Relaxed structures from a DFT study of the etch step *Al + *OH + HCl(g) → *Al-Cl + H2O(g) (HCl turning OH into H2O) on hydroxylated α-Al2O3(1-102), with 4.1 terminal OH and 4.1 bridging OH per nm²

They can include metastable forms, forms that only their symmetry keeps from distorting, and reference structures, such as a clean host or a free molecule. Many lattices were held, and may come from another functional. Learned potentials proposed many of the starting structures, and made any amorphous part.

A slab (60 Al, 1 Cl, 19 H and 99 O atoms), relaxed in r2SCAN+rVV10 with the first 65 atoms held:
179
Lattice="10.7983 0 0 0.6738 11.2722 0 0 0 27.5" pbc="T T F"
H 9.309 0.597 6
H 5.128 2.852 6.002
H 0.938 5.106 6
H 7.551 7.364 6.001
H 3.372 9.616 6.002
O 9.184 0.006 6.743
O 5 2.26 6.744
O 0.815 4.515 6.743
O 7.428 6.771 6.744
O 3.245 9.024 6.744
H 6.199 1.309 7.363
H 2.016 3.564 7.362
H 8.631 5.818 7.363
H 4.444 8.073 7.362
H 11.059 10.328 7.363
O 6.59 0.655 8.027
O 2.406 2.909 8.026
O 9.019 5.164 8.027
O 4.834 7.418 8.027
O 0.65 9.673 8.026
O 1.939 0.255 8.116
O 8.552 2.51 8.116
O 4.368 4.764 8.116
O 10.981 7.018 8.116
O 6.796 9.273 8.116
Al 8.48 0.653 8.254
Al 4.296 2.907 8.255
Al 10.91 5.162 8.255
Al 6.725 7.416 8.255
Al 2.541 9.671 8.255
Al 1.013 1.689 8.575
Al 7.627 3.944 8.575
Al 3.443 6.198 8.575
Al 10.056 8.452 8.575
Al 5.872 10.707 8.576
O 10.252 0.896 9.113
O 4.387 1.123 9.067
O 6.068 3.15 9.114
O 0.202 3.378 9.067
O 1.883 5.405 9.114
O 6.816 5.633 9.067
O 8.497 7.659 9.114
O 2.631 7.887 9.067
O 4.312 9.914 9.114
O 9.245 10.141 9.067
Al 2.867 0.288 9.807
Al 9.481 2.543 9.807
Al 5.297 4.797 9.807
Al 1.112 7.052 9.807
Al 7.726 9.306 9.807
Al 6.195 1.466 9.877
Al 2.01 3.721 9.877
Al 8.624 5.976 9.878
Al 4.439 8.23 9.877
Al 11.053 10.484 9.877
O 7.992 1.322 10.22
O 1.82 1.793 10.235
O 3.807 3.576 10.22
O 8.433 4.047 10.235
O 10.421 5.831 10.22
O 4.249 6.301 10.235
O 6.236 8.085 10.22
O 10.862 8.556 10.235
O 2.051 10.34 10.22
O 6.678 10.811 10.236
O 10.092 2.153 11.536
O 5.913 4.409 11.537
O 1.726 6.666 11.532
O 8.334 8.914 11.543
O 4.159 11.172 11.537
O 5.495 1.72 11.559
O 1.308 3.974 11.553
O 7.917 6.231 11.562
O 3.737 8.487 11.557
O 10.345 10.739 11.557
Al 8.582 0.922 11.904
Al 1.104 2.056 11.927
Al 4.409 3.176 11.899
Al 7.72 4.308 11.926
Al 11.018 5.432 11.896
Al 3.535 6.572 11.927
Al 6.832 7.701 11.908
Al 10.14 8.828 11.93
Al 2.647 9.947 11.902
Al 5.971 11.075 11.935
O 7.096 0.09 12.636
O 1.231 0.348 12.604
O 2.915 2.348 12.625
O 7.841 2.602 12.61
O 9.521 4.603 12.626
O 3.665 4.857 12.604
O 5.34 6.86 12.627
O 10.274 7.111 12.604
O 1.152 9.116 12.623
O 6.092 9.365 12.622
Al 3.048 0.634 13.307
Al 6.35 1.763 13.348
Al 9.65 2.882 13.304
Al 2.177 4.016 13.323
Al 5.462 5.147 13.302
Al 8.775 6.286 13.314
Al 1.279 7.411 13.295
Al 4.596 8.538 13.338
Al 11.209 10.791 13.335
Al 7.893 9.657 13.351
O 4.857 0.535 13.709
O 9.444 0.975 13.681
O 0.662 2.8 13.694
O 5.266 3.232 13.68
O 7.273 5.058 13.714
O 1.093 5.48 13.655
O 3.087 7.304 13.694
O 7.692 7.733 13.704
O 9.704 9.558 13.708
O 3.503 9.994 13.675
O 2.319 0.912 14.988
O 6.954 1.381 15.023
O 8.933 3.161 14.994
O 2.762 3.64 15.012
O 4.76 5.417 14.998
O 9.414 5.872 14.983
O 0.559 7.661 14.995
O 5.186 8.139 15.017
O 1 10.401 15.008
O 7.217 9.908 15.06
Al 0.448 5.723 15.325
Al 8.74 1.211 15.374
Al 1.275 2.405 15.424
Al 4.556 3.48 15.36
Al 7.849 4.6 15.415
Al 3.703 6.914 15.417
Al 6.991 8.053 15.401
Al 10.303 9.195 15.449
Al 2.788 10.267 15.352
Al 5.499 0.124 15.46
O 4.687 1.809 16.12
O 0.504 4.059 16.114
O 2.92 8.565 16.098
O 10.553 1.583 16.153
O 6.358 3.834 16.172
O 2.174 6.082 16.159
O 7.143 6.333 16.203
O 8.802 8.276 16.2
O 4.597 10.596 16.156
O 9.545 10.812 16.154
Al 3.135 1.008 16.647
Al 9.743 3.256 16.652
Al 5.543 5.521 16.664
Al 8.995 6.5 16.67
Al 1.366 7.781 16.651
Al 4.633 8.82 16.945
Al 6.455 2.041 17
Al 2.276 4.286 16.986
Al 8.043 10.039 16.963
Al 11.312 11.078 17
O 6.355 0.22 17.131
O 2.201 2.442 17.11
O 8.823 4.723 17.093
O 4.606 6.95 17.112
O 11.261 9.216 17.107
O 8.359 2.056 17.209
O 4.16 4.299 17.208
O 10.764 6.563 17.222
O 6.496 8.817 17.176
O 2.403 11.071 17.193
H 8.817 1.401 17.875
H 4.569 3.642 17.876
H 0.366 5.885 17.875
H 2.79 10.417 17.869
H 6.715 8.366 18.006
O 9.961 0.527 18.487
O 5.743 2.739 18.486
O 1.538 4.962 18.47
O 3.956 9.455 18.47
Cl 8.59 9.455 19.058
H 10.245 11.167 19.103
H 1.42 4.409 19.244
H 3.824 8.888 19.231
H 5.646 2.186 19.263
